crystal; symmetry; case; method; remark; surface energy γ [J/m2]; expt.
orthorhombic Na2Te; Pnma, orthorhombic; (010) face, 9.6 Å slab; DFT (PBE); -; 0.29; -
β-Sn; I4_1/amd, tetragonal; (110) face, 10.5 Å slab; DFT (PBE); -; 0.48; Sn (I41/amd): mean surface energy 0.68 J/m² (at the melting point)
hcp Fe; P6_3/mmc, hexagonal; (0001) face, 9.6 Å slab; DFT-LDA; doubtful; 3.71; Fe (Im-3m): mean surface energy 2.17 J/m²
tetragonal Th3Si2; P4/mbm, tetragonal; (101) face, 3.6 Å slab; SevenNet-0 (machine-learned potential); -; 1.34; -
monoclinic NbVAs4; Cm, monoclinic; (010) face, 10.1 Å slab; DFT (PBE); -; 1.46; -
HfZrSi2; Pmc21; (010) surface, 10.5 Å film; DFT-LDA; doubtful: it includes the strain energy of another functional's geometry; 2.64; -
orthorhombic ScCoSn; Fmmm, orthorhombic; (110) face, 6.8 Å slab; SevenNet-0 (machine-learned potential); -; 1.04; -
TiAl2; Cmmm; (010) surface, 18.2 Å film; PET-MAD-S 1.6 (machine-learned potential); -; 1.70; -